Computed values

## crystalline TiZrC2 on amorphous Al2O3 with 4.5 O/nm² between them
DFT-r2SCAN results
remark: a learned potential made the glass; this method failed its lab check
Φm,eff: 3.621 eV